First-principles data

formula, symmetry, system, functional, remark, result
Pt5NiCu6, Immm, -, r2SCAN, -, DOS near EF (about ±0.4 eV) 1.119 states/eV per atom
La2Rh3Ge, R-3m, -, HSE06, -, DOS near EF (about ±0.4 eV) 0.400 states/eV per atom
A15 V3Pd, -, -, r2SCAN+SOC, -, DOS near EF (about ±0.4 eV) 1.276 states/eV per atom
Sc6RuTe2, P31m, -, r2SCAN+SOC, -, DOS near EF (about ±0.4 eV) 0.897 states/eV per atom
Pt3Au, "R-3m, rhombohedral", "neutral vacancy on the Au sublattice, 36-atom cell", PBEsol, doubtful: it relaxed to a cell whose proportions differ from the given one's by over 8%, DOS near EF (about ±0.4 eV) 1.206 states/eV per atom
NbRhSi, "Pnma, orthorhombic", "neutral vacancy on the Rh sublattice, 24-atom cell", r2SCAN, -, DOS near EF (about ±0.4 eV) 0.449 states/eV per atom
ZrSeTe, Cm, "Sb substituting for Te (site 1 of 4), 1 in 12", r2SCAN+D3(BJ)-ATM, -, DOS near EF (about ±0.4 eV) 0.203 states/eV per atom
CoPtO4, "I41md, tetragonal", -, mBEEF, -, DOS near EF (about ±0.4 eV) 0.456 states/eV per atom; spin polarization near the Fermi level -36.18 %; largest on-site spin moment 0.240 μB
Ti2GaN, "P63/mmc, hexagonal", "Cd atom occupying a Ga lattice site, 1 in 8", r2SCAN+SOC, -, DOS near EF (about ±0.4 eV) 0.423 states/eV per atom
Y3AuZn2, "P-3m1, trigonal", "Cd atom occupying an Au lattice site, 1 in 6", WC, -, DOS near EF (about ±0.4 eV) 0.862 states/eV per atom
Zr2PtNi3Si4, "P-4m2, tetragonal", "neutral antisite Si on the Pt sublattice, 40-atom cell", vdW-DF2, -, DOS near EF (about ±0.4 eV) 0.422 states/eV per atom
AuCu3Zn4, "P4/mmm, tetragonal", "Sn atom occupying a Zn lattice site, 1 in 16", WC, -, DOS near EF (about ±0.4 eV) 0.240 states/eV per atom
D024 TiPt3, P63/mmc, "V substituting for Ti (site 2 of 2), 1 in 8", r2SCAN, -, DOS near EF (about ±0.4 eV) 0.547 states/eV per atom; spin polarization near the Fermi level 18.37 %; net magnetic moment of the simulation cell (spin only) 1.673 μB; largest on-site spin moment 1.764 μB
Mo3ReSe8, "Imm2, orthorhombic", -, mBEEF, -, DOS near EF (about ±0.4 eV) 0.232 states/eV per atom
VSnGe, P3212, -, MGGAC, -, DOS near EF (about ±0.4 eV) 0.379 states/eV per atom; spin polarization near the Fermi level -13.27 %; largest on-site spin moment 1.161 μB
Fe3CoN4, P-43m, -, r2SCAN, -, DOS near EF (about ±0.4 eV) 0.534 states/eV per atom; energy relative to the composition-weighted average of CoN and FeN in their F-43m forms -19.31 meV atom⁻¹
CaNi4Au8, "C2/m, monoclinic", "neutral antisite Ca on the Ni sublattice, 26-atom cell", r2SCAN+rVV10, -, DOS near EF (about ±0.4 eV) 0.639 states/eV per atom
NbPtCu, P-6m2, "neutral Pt vacancy, 36-atom cell", r2SCAN, -, DOS near EF (about ±0.4 eV) 0.525 states/eV per atom
HfZr5NbN7, "R3m, rhombohedral", "neutral vacancy on the Zr sublattice (site 5 of 5), 42-atom cell", PBEsol, -, DOS near EF (about ±0.4 eV) 0.322 states/eV per atom
LaO2, "P-1, triclinic", -, r2SCAN, -, DOS near EF (about ±0.4 eV) 0.744 states/eV per atom
PuGa6, "P4/nbm, tetragonal", -, OFR2, not the ground state, DOS near EF (about ±0.4 eV) 0.852 states/eV per atom; spin polarization near the Fermi level 68.31 %; largest on-site spin moment 5.153 μB
MgPt2Ga, "P63/mmc, hexagonal", "neutral vacancy on the Mg sublattice, 32-atom cell", OFR2, -, DOS near EF (about ±0.4 eV) 0.406 states/eV per atom
Ca3Ti5SbO12, Cm, middle pair, r2SCAN+D3(BJ)-ATM, -, DOS near EF (about ±0.4 eV) 0.364 states/eV per atom
PbSnRu2O6, "R3, rhombohedral", "Cr atom occupying a Ru lattice site (site 1 of 2), 1 in 6", vdW-DF-cx, "doubtful: the run may have ended in a false, metastable or unconverged electronic or spin state", DOS near EF (about ±0.4 eV) 0.680 states/eV per atom; spin polarization near the Fermi level -14.18 %; net magnetic moment of the simulation cell (spin only) 3.076 μB; largest on-site spin moment 0.598 μB